DFT results

[DFT (r2SCAN)] La2Mn2Si2N [C2/m]: density = 5.79 g/cc, energy relative to the most stable decomposition products = 35 meV/atom, cohesive energy = 4.92 eV per atom, electronic DOS g(EF) = 0.28 per eV per atom
[r2SCAN+rVV10] Sr4Sn2Se9 [Pbam]: shear modulus μ = 24 GPa, Young's modulus E = 59 GPa
[hybrid DFT (HSE06)] CuHg2InS4 [I-4]: theoretical smallest direct gap = 0.67 eV
[RPBE] Co2Si-type dinickel germanide, (100) surface plane: ΔE_ads(CO) at the RPBE level = -1.52 eV
[DFT (r2SCAN)] ScPt2In7 [I4/mmm]: shear modulus μ = 35 GPa, Young's modulus E = 93 GPa
[DFT (r2SCAN)] Li2ZnSiS4 [I-4, No. 82]: formation energy per atom = -1.18 eV per atom
[DFT (r2SCAN)] Mg3Cu3Ga8 [Immm, No. 71], (123) surface plane: work function Φ = 4.23 eV
[r2SCAN+rVV10] olivine-type lithium zinc iodide: formation energy per atom = -1.07 eV per atom
[DFT (r2SCAN)] ZrTi2N4 [Fd-3m]: volume = 11.7 Å³/atom
[r2SCAN+rVV10] PtSbTe [Pbca]: volume = 24.2 Å³/atom
[HSE06, as a correction to r2SCAN+rVV10] InSbSe3 [Pnma], (001) surface: HSE06 ionization potential = 5.90 eV, hybrid-functional (HSE06) electron affinity at the most stable facet = 4.41 eV
[DFT (r2SCAN)] Sr7CaCr8O32 [P1], (111) surface, no spin: E_surf = 0.36 J/m^2